Calculated properties

compound, symmetry, case, functional, remark, result
NiBi2O6, P4_2/mnm, "(001)-oriented surface, 14.7 Å thick", DFT-PBEsol, -, average nearest-neighbor distance 1.965 Å; slab thickness between the outermost nuclei 12.90 Å; shortest interatomic distance 1.815 Å
L12 TiPd3, Pm-3m, "W substituting for Ti, 1 in 8", optB88-vdW, doubtful: it includes the strain energy of another functional's geometry, energy of substitution 3.31 eV
In5GaP3Sb3, P3m1, -, BLYP+D3, -, calculated ε(lowest unoccupied) − ε(highest occupied) 0.000 eV
FeGaGe, Fddd, "(010)-oriented surface, 4.3 Å thick", HSE12s, -, workfunction 3.99 eV
Zr4CuAu3AlGa3, R3m, -, DFT-PBEsol, -, formation energy from the elements -0.53 eV per atom
ordered Pb2SnS1.5Se1.5, Cm, "Tl_Pb defect (site 1 of 4), 12.5% Tl substitution", DFT-HSE06, -, calculated largest gap near EF 0.513 eV; calculated ε(lowest unoccupied) − ε(highest occupied) 0.000 eV
Ta3V2N5, P-6m2, "neutral v_Ta defect (site 1 of 2), 40-atom supercell, elemental reference states", DFT-r2SCAN, -, E_f 3.71 eV
Ti3NbGe8, C222, "Zr_Ti defect (site 2 of 2), 1 of 6 replaced", DFT-r2SCAN, -, energy of substitution -0.30 eV
Ba4Li3AgCu4As8, I-42m, -, SevenNet-0 (machine-learned potential), -, bulk modulus 60 GPa
TaMn4Ga, F-43m, "neutral V_Ga defect, 24-atom host supercell", DFT-PBEsol, -, electronic DOS in a window of about ±0.4 eV centered on the Fermi energy 1.231 states/eV per atom; spin polarization near EF 22.29 %; total spin moment ms of the cell 6.827 Bohr magnetons; maximum local spin moment 0.744 Bohr magnetons
Hf2CoAu, P2_1/m, "(010)-oriented surface, 4.2 Å thick", HSEsol, -, workfunction 4.24 eV
YInSe2, R3m, "(11-20)-oriented surface, 8.1 Å thick", DFT (LDA), -, CBM depth below vacuum 3.37 eV
IrNi2CuAl4, Pmm2, "neutral V_Ir defect (next to 8 Al, 3 Cu and 3 Ir), 32-atom supercell, elemental reference states", BEEF-vdW, doubtful: it includes the strain energy of another functional's geometry, E_f 1.55 eV
ordered W0.75Mo0.25S1.5Se0.5, Imm2, "Te_Se defect, 1 of 4 replaced", HISS+SOC, -, calculated largest gap near EF 0.911 eV; calculated ε(lowest unoccupied) − ε(highest occupied) 0.911 eV
antiperovskite Cr3NAs, -, "(100)-oriented surface, 10.5 Å thick", r2SCAN+rVV10, doubtful, calculated band gap 0.00 eV
B20 iron monosilicide, -, "Ir_Fe defect, 1 of 16 replaced", DFT-r2SCAN, "doubtful: the cells may be in different spin or electronic states, so their differences needn't come from the stated change", relative change in volume per atom 3.972 %